Simulation summary

When an N atom (bonded to 3 Si at 1.66 to 1.85 Å; 1.7 Å from the defect's centre; 3.6 Å into the amorphous Si3N4 from the interface at the N face (000-1) of Al0.25Ga0.75N) at a Si dangling bond (backed by three N) (charge +1; 4.9 Å into the amorphous Si3N4 from the interface at the N face (000-1) of Al0.25Ga0.75N) in a stack of Al0.25Ga0.75N/Si3N4 heterostructure formed on the polar surfaces of Al0.25Ga0.75N is calculated with HSE (remark: one small model of the interface), the intrinsic-atomic-orbital (IAO) charge of N (ground state) is -1.08 e.
We ran HSE on an N atom (bonded to 2 Al at 1.87 to 1.89 Å and 2 Ga at 1.95 to 1.99 Å; 3.3 Å from the defect's centre; 4.1 Å into the Al0.25Ga0.75N from the interface at the Ga face (0001) of Al0.25Ga0.75N) at an N vacancy (charge -1; 4.0 Å into the Al0.25Ga0.75N from the interface at the Ga face (0001) of Al0.25Ga0.75N) in a stack of Al2O3/Al0.25Ga0.75N(0001) (remark: one small model of the interface; the glass has partly ordered) and found that its intrinsic-atomic-orbital (IAO) charge of N (ground state) is -0.96 e.
We ran HSE on an N atom (bonded to 3 Si at 1.71 to 1.78 Å; 4.8 Å from the defect's centre; 5.3 Å into the amorphous Si3N4 from the interface at the N face (000-1) of GaN) at an N vacancy (charge 0; spin moment 1 μB; 5.1 Å into the amorphous Si3N4 from the interface at the Ga face (0001) of GaN) in a stack of GaN/Si3N4 heterostructure formed on the polar surfaces of GaN (remark: one small model of the interface; includes a wider rearrangement of the stack; atoms move off their sites; a lower structure may be missing) and found that its intrinsic-atomic-orbital (IAO) charge of N (ground state) is -1.12 e.
When an N atom (bonded to 1 Al at 1.92 Å and 3 Ga at 1.94 to 1.97 Å; 3.2 Å from the defect's centre; 1.0 Å into the Al0.25Ga0.75N from the interface at the Ga face (0001) of GaN) at an N vacancy (charge +1; 1.6 Å into the GaN from the interface at the Ga face (0001) of GaN) in a stack of fully strained Al0.25Ga0.75N on (0001) GaN is calculated with HSE (remark: one small model of the interface; the alloy is an ordered stand-in), the intrinsic-atomic-orbital (IAO) charge of N (ground state) is -0.89 e.
When an N atom (bonded to 2 Si at 1.62 to 1.65 Å with an angle of 132°; 3.8 Å from the defect's centre; 2.6 Å into the amorphous Si3N4 from the interface) at a Si dangling bond (backed by two N and one O) with As in place of the Si (charge -2; at the interface) in a stack of SiO2 on Si3N4 is calculated with HSE (remark: one small model of the interface), the intrinsic-atomic-orbital (IAO) charge of N (ground state) is -1.18 e.